{"formula": "NaFe2S3", "sg": "P21/m", "xc": "DFT-HSE06", "calculated bandgap energy [eV]": 2.5}
{"formula": "cubic CsPbCl3", "sg": "Pm-3m, No. 221", "xc": "G0W0 with spin-orbit coupling", "calculated bandgap energy [eV]": 2.5}